DFT results

## pristine Ru(0001), surface Ru atom (bonded to H and 9 Ru; level with the adsorbate-free surface's top heavy atom; one of 2 alike) beside intact adsorbed Mo(NMe2)4, at a coverage of 0.99/nm²
r2SCAN+rVV10 results
bond length Ru-H: 2.05 Å
shortest bond length Ru-Ru: 2.55 Å
longest bond length Ru-Ru: 2.73 Å